We ran DFT-r2SCAN on hexagonal B6 Mo1 Nb1 Ta1 (#187) and found that its modulus of rigidity is 190 GPa and its Young's modulus is 472 GPa.